DFT results

| formula | case | functional | remark | result |
|---|---|---|---|---|
| one Sb atom on free-standing monolayer 1H-WS2 with O in place of one S of the upper face | - | r²SCAN+rVV10 | this method missed its lab check | binding energy (at its deepest site, against the free atom, positive if bound) 0.34 eV; energy relative to the free atom (at the transition state for passing through) 7.00 eV; energy relative to bulk Sb (at its deepest site) 2.45 eV; energy relative to bulk Sb (at the transition state for passing through) 9.79 eV; energy relative to an adatom on the pristine sheet (at its deepest site) -0.11 eV; energy relative to an adatom on the pristine sheet (at the transition state for passing through) 7.24 eV |
| ethanethiol molecule adsorbed on the clean (110) surface of InP | coverage 0.68 per nm², intact | r²SCAN+rVV10 | - | deformation energy of the surface 0.10 eV; deformation energy of the adsorbate 0.02 eV; interaction energy of the deformed adsorbate and surface -1.18 eV; nonlocal dispersion term of the adsorption energy -0.25 eV |
| an isolated pair of neutral C and Ba atoms | lowest electronic state found, spin-unrestricted | scalar-relativistic r²SCAN | - | expectation value of S² (1.6 Å apart) 0.00; expectation value of S² (1.8 Å apart) 0.00; expectation value of S² (2 Å apart) 2.01 |
| amorphous In-Zn mixed oxide with a molar In-to-Zn ratio of 1:3 | O atom (of a hydroxyl; neighbours Zn at 1.95 Å (which has 4 O), Zn at 1.98 Å (4 O), In at 2.28 Å (4 O); H at 1.030 Å; 1.03 Å from the defect) at interstitial H (charge -1; as a hydroxyl; nearest metals Zn at 2.3 Å, Zn at 2.3 Å, Zn at 2.4 Å, Zn at 2.5 Å and Zn at 2.7 Å) | LAK ΔSCF on r²SCAN geometries | a learned potential made the glass; it may ionize in a larger cell; metals trap two of the electrons, and in HSE06 such forms are almost never as stable as charge +1; includes a lasting rearrangement of the glass; without the cell's charged background, about 0.2 eV higher per unit of positive charge | core-level O 1s binding-energy shift (relative to its element's mean in the defect-free film) 0.66 eV |
| V_O near the a-HfO₂/a-InGa₃Zn₂O₈ interface | 4.2 Å into the amorphous HfO2 from interface 2, at a site bonded to 3 Hf, Fermi level at the VBM of amorphous InGa3Zn2O8, against O2 molecules | DFT-r2SCAN | one site in one model; not converged with the cell's size; a lower structure may be missing; not checked against measurements | formation energy (charge +2) 0.46 eV |
| gaseous W(PH3)⁻ | quartet, rearranged, anion of: (phosphine)tungsten | ωB97X-D3(BJ) | - | Hirshfeld charge on the W atom -0.38 e; Hirshfeld spin population on the W atom 2.86 |
| gaseous (tert-butylimido)tris(ethylmethylamido)tantalum (Ta(NtBu)(NEtMe)3) | C atom (bonded to 2 H, N and C; one of 3 alike), isolated molecule | r²SCAN ΔSCF on r²SCAN+rVV10 geometries | its lab check passed, but lacked some of these elements | core-level C 1s binding energy (from the vacuum level, calibrated to one measured line) 290.81 eV; core-level C 1s binding-energy shift (relative to C bonded to 4 H in gaseous CH4) -0.03 eV; initial-state part of the C 1s shift (relative to C bonded to 4 H in gaseous CH4) 1.13 eV; final-state (screening) part of the C 1s shift (relative to C bonded to 4 H in gaseous CH4) -1.16 eV |
| aqueous cleavage of the Hf-O bond of Hf(OH)3-OAl(OH)2(H2O) (a cluster model of doped or mixed HfO2) by H3PO4 | 3 further explicit waters, etchant at 1 mol/L, a path on which the metal first binds the new group | LC-ωPBE-D3(BJ)/SMD//B3LYP-D4 | this method missed its lab check; the metal has fewer neighbors than in many solids, so may react far more easily than its film; the metal may hold too few waters; ωB97M-V's barriers on metals are below measured ones; forms with a further bridge, which can be much lower, were left out | Gibbs energy barrier at 25 °C (largest rise from the reactants or any minimum reached first) 61.7 kJ/mol; log10 of the Eyring rate per bond in s⁻¹ (25 °C, 1 mol/L of etchant) 2.0 |